Computed values

compound, functional, remark, binding energy of the free neutral atom to the sheet (positive if bound) [eV]
an adatom of Ca on free-standing monolayer 2H-WSe2, r2SCAN+rVV10, not checked against measurements, 1.05
K adatom on a freestanding 1T-phase SnSe2 monolayer, r2SCAN+rVV10, depends on the cell's size; not checked against measurements, 3.01